First-principles data

bare Cu(111), ordered monolayer of the amine C4H11N (R-NH2 → RNH2*, R = butyl), 5.21 molecules per nm², 2 per cell by BEEF-vdW on rev-vdW-DF2 geometries (remark: not checked against measurements) → substrate work function before coating 4.99 eV